r²SCAN predicts that interstitially incorporated Hf in amorphous NbN (relaxation started from the biggest holes in the network, averaged over sites) (remark: this method missed its lab check; a learned potential made the glass; other atoms move most in some hops; some hops don't start from their lowest state; single hops understate the barrier to diffusion) has a minimum migration energy for one hop of 2.23 eV and a solution energy at the saddle point of the lowest-barrier hop, relative to bulk Hf of 0.60 eV.
r²SCAN gives interstitially incorporated Sn in amorphous Ru50Zr50 (relaxation started from the biggest holes in the network, averaged over sites) (remark: this method missed its lab check; a learned potential made the glass; other atoms move most in some hops; single hops understate the barrier to diffusion) a minimum migration energy for one hop of 1.35 eV.
RPBE on r²SCAN geometries gives interstitially incorporated Zr in amorphous Ta50Si20N30 (relaxation started from the biggest holes in the network, averaged over sites) (remark: the same calculation in r2SCAN missed its lab check; a learned potential made the glass; single hops understate the barrier to diffusion) a minimum migration energy for one hop of 1.98 eV and a solution energy at the saddle point of the lowest-barrier hop, relative to bulk Zr of 1.48 eV.
r²SCAN gives interstitially incorporated Pt in amorphous Ta50N32O18 (relaxation started from the biggest holes in the network, averaged over sites) (remark: this method missed its lab check; a learned potential made the glass; other atoms move most in some hops; the glass settled further at some sites; single hops understate the barrier to diffusion) a minimum migration energy for one hop of 1.85 eV and a solution energy at the saddle point of the lowest-barrier hop, relative to bulk Pt of 2.02 eV.
r²SCAN predicts that interstitially incorporated Pd in amorphous W50Si20N30 (relaxation started from the biggest holes in the network, averaged over sites) (remark: this method missed its lab check; a learned potential made the glass; other atoms move most in some hops; single hops understate the barrier to diffusion) has a minimum migration energy for one hop of 1.46 eV and a solution energy at the saddle point of the lowest-barrier hop, relative to bulk Pd of 1.58 eV.
PBEsol on r²SCAN geometries predicts that interstitially incorporated Ga in amorphous Ti42Si8N50 (relaxation started from the biggest holes in the network, averaged over sites) (remark: the same calculation in r2SCAN missed its lab check; a learned potential made the glass; the glass settled further at some sites; other atoms move most in some hops; single hops understate the barrier to diffusion) has a minimum migration energy for one hop of 1.83 eV and a solution energy at the saddle point of the lowest-barrier hop, relative to bulk Ga of 1.93 eV.